Q: What does r²SCAN on HSE06 geometries give for a complex of an indium-on-tin substitution and an indium-on-tin substitution in tetragonal rutile SnO₂ (charge +1, spin 3/2, about C1 symmetry, nucleus: In with 6 O at 2.06 to 2.29 Å, part of the defect, 2.22 Å from the atom with the most spin) (remark: a lower, rearranged state exists; a state with opposed spins is lower; the ground state is unsure)?
A: The e²Qq/h of ¹¹⁵In is 144 MHz and the spin density integrated over the atom's Voronoi cell is -0.009 electrons.

Q: What does r²SCAN+rVV10 give for Si2H6 adsorbed on amorphous HfO2 with 6.7 F per nm² (coverage 0.84 per nm², intact) (remark: one small patch, and a learned potential made the glass; the surface is metastable, as it has a lower form; some Bader basins are ill defined)?
A: The sum of the net atomic Bader charges over the adsorbate is 0.09 e.

Task: estimate the PBEsol on r²SCAN geometries result for an O vacancy (4.0 Å into the monoclinic HfO2(010) from the electrode's outer plane; nearest its centre are Hf at 2.1 Å, Hf at 2.2 Å and Hf at 2.3 Å) in a stack of monoclinic HfO2(010) between Mo(110) electrodes (remark: atoms' shifts narrowly missed their lab check; one small model of the interface).
Answer: Hf 4f ΔBE due to the defect (initial state, single atom, r = 2.1 Å from the defect centre) -0.18 eV, Hf 4f ΔBE due to the defect (initial state, single atom, r = 2.2 Å from the defect centre) -0.25 eV, Hf 4f ΔBE due to the defect (initial state, single atom, r = 2.3 Å from the defect centre) -0.21 eV, Hf 4f ΔBE due to the defect (initial state, single atom, r = 2.5 Å from the defect centre) -0.15 eV, O 1s ΔBE due to the defect (initial state, single atom, r = 2.5 Å from the defect centre) 0.07 eV and defect-induced O 1s XPS binding energy shift in the initial-state approximation, averaged over the 2 atoms forming the lower-valued of 2 sets located 2.6 Å from the center of the defect 0.07 eV

Q: What does ωB97M-V/SMD//B3LYP-D4 give for the cleavage of the Ge-O bond in GeF₃-OSi(OH)₃ (a model cluster for Ge silicate) by aqueous H₃PO₄ (extra explicit waters: 3, etchant: 1 M, mechanism: associative) (remark: this method missed its lab check)?
A: The ΔE‡_elec(gas) contribution to ΔG‡ (25 °C) is 33.9 kJ mol⁻¹, the continuum solvation component of the Gibbs free energy barrier at 25 °C is 11.6 kJ mol⁻¹, the ΔZPE term of the free-energy barrier ΔG‡ at 25 °C is 7.4 kJ mol⁻¹, the thermal enthalpy term ΔH‡_therm of the Gibbs energy of activation at 25 °C is -2.5 kJ mol⁻¹ and the entropy term (-TΔS) of the free energy barrier at 25 °C is 4.1 kJ mol⁻¹.

Task: estimate the rev-vdW-DF2 result for CH₃CH₂O on the (0001) surface of ruthenium precovered with 9.8 oxygen atoms per nm² (1.02 nm² surface supercell).
Answer: Bader net charge Q_ads -0.33 e, adsorption-induced work function change -0.93 eV and highest adsorbate normal-mode frequency (harmonic approximation) 3038 cm^-1

Q: What does binary-encounter-Bethe (BEB) theory on G0W0 levels//ωB97X-D3(BJ) give for gaseous BBr3(thf) (name: tribromo(tetrahydrofuran)boron) (remark: not checked against measurements)?
A: The σ_ion (total, electron impact, 70 eV) is 27.3 Å², the σ_ion (total, electron impact, 100 eV) is 26.0 Å², the σ_ion (total, electron impact, 200 eV) is 20.0 Å², the σ_ion (total, electron impact, 500 eV) is 11.5 Å² and the σ_ion (total, electron impact, 1000 eV) is 6.89 Å².

Q: What does r2SCAN give for an O atom (bonded to 3 Ga; 3.88 Å from the defect) at interstitial H (charge -1; as a hydroxyl; nearest metals Ga at 2.4 Å, In at 2.8 Å, In at 3.0 Å, In at 3.2 Å and Ga at 3.2 Å) in amorphous In-Ga-Zn oxide (In:Ga:Zn = 3:2:1) (remark: not checked against measurements; a learned potential made the glass; it may ionize in a larger cell; metals trap two of the electrons, and in HSE06 such forms are almost never as stable as charge +1; includes a lasting rearrangement of the glass; without the cell's charged background, about 0.2 eV higher per unit of positive charge; with the core hole its sign may differ)?
A: The initial-state O 1s core-level shift (CLS) from the mean O binding energy in the defect-free film is 0.30 eV and the initial-state O 1s core-level binding energy shift relative to the same atom in the defect-free structure is 0.03 eV.

Task: estimate the ωB97X-D3(BJ) result for gaseous Mo(CO)4(py) (name: tetracarbonyl(pyridine)molybdenum).
Answer: minimum center–ligand bond length r(Mo–C) 1.920 Å, longest center-to-ligand Mo–C distance 2.041 Å, R_Mo–N 2.275 Å, smallest ∠(C–Mo–C) 87 degrees, maximum bond angle θ(C-Mo-C) 173 degrees and min ∠C-Mo-N 93 degrees

Task: estimate the HSE06 result for Au on Ti's site in tetragonal SrTiO3 [I4/mcm] (charge 0, spin 1/2, about C1 symmetry, nucleus: Au with 6 O at 1.98 to 2.15 Å, part of the defect and with the most spin) (remark: this charge is never the stable one; some of the distortion may be the host's own).
Answer: spin density integrated over the atom's Voronoi cell 0.429 electrons, atomic p spin population ρp (PAW sphere) -0.010 electrons and Nd↑ − Nd↓ in the atom's PAW sphere 0.428 electrons

Task: estimate the r²SCAN-D4/SMD//B3LYP-D4 result for Si–N bond cleavage in the silicon nitride cluster model Si(NHSiH₃)F₂-NHSiH₃ by F⁻ with NH₄⁺ in aqueous solution (3 extra explicit water molecules, etchant 1 M with components pre-complexed, second non-lowest alternative, associative route) (remark: this method missed its lab check; ωB97M-V's Si-N barriers are far below those from measured etch rates).
Answer: maximum Gibbs energy rise from the reactants or any minimum to a later transition state at 25 °C 54.6 kJ mol⁻¹

Task: estimate the ωB97M-V//ωB97X-D3(BJ) result for gaseous TeMe(OSiMe3) (name: methyl(trimethylsiloxo)tellurium).
Answer: Te 5p contribution to the orbital occupied by the extra electron at the optimized anion geometry 70 %, O 2p contribution to the orbital occupied by the extra electron at the optimized anion geometry 20 %, share of the attached electron's orbital in the relaxed anion not accounted for by the isolated atoms' occupied shells 4 % and excess-electron orbital RMS radius (optimised anion) 2.0 Å

Q: What does r²SCAN+rVV10 give for a short-circuited metal-insulator-metal stack (metal: Pt(111), insulator: wurtzite AlN(0001)) (8 cation planes thick, fcc Pt strained to fit the film, abrupt single-domain model, with 1/3 N added for each outermost cation at its top interface, polarized toward the top interface, planes counted from the interface that the polarization points away from) (remark: not checked against measurements; an electrode reconstructed)?
A: The avg. cation Bader charge, cation plane no. 7 is 2.40 e and the avg. cation Bader charge, cation plane no. 8 is 2.36 e.

Task: estimate the HISS + one-dimensional multiphonon theory with HSE06 coupling result for interstitial iron in ZB GaAs (net magnetization 4 μB (q = +2), 3 μB (q = +1), metastable geometry for q = +1) (remark: from an extrapolated curve; such values missed their lab check badly, and real capture can be far faster).
Answer: hole trapping cross-section at 300 K, direct multiphonon mechanism, trap charge +1 before capture 3.8e-18 cm²

Task: estimate the CCSD(T)//ωB97X-D3(BJ) result for the gas-phase dissociative ionization e⁻ + Se(NEt2)(OH) → Se(OH) + NEt2⁺ (rearranged) + 2 e⁻ (remark: not checked against measurements).
Answer: thermochemical threshold Eth(0 K) 7.42 eV

Q: What does HSE06 give for Sr-Sn co-doped wurtzite GaN with 8.33% Sr and 8.33% Sn on the cation sites (stress-free, Ga₄₀Sr₄Sn₄N₄₈ SQS supercell, one configuration, monodomain) (remark: not checked against measurements)?
A: The piezoelectric tensor element e33 is 0.76 C/m2, the piezoelectric tensor element e31 is -0.39 C/m2, the piezoelectric tensor element e15 is -0.33 C/m2 and the effective piezoelectric stress coefficient e31,f of a clamped film is -0.63 C/m2.

Task: estimate the r²SCAN with semicore states result for a Zn atom (bonded to 4 O at 1.90 to 2.09 Å) (the lower in coupling of 2 such) in amorphous oxide of Ga and Zn in the atomic ratio 1:5 (pristine, quenched model 5) (remark: such values missed their lab check; a learned potential made the glass).
Answer: ⁶⁷Zn NMR quadrupolar coupling parameter C_Q -26.9 MHz